Calculated properties

We ran WC on AlHf7C2N2 [Pmm2] and found that its near-Fermi-level density of states (DOS, window half-width ≈ 0.4 eV) is 0.496 states/eV per atom.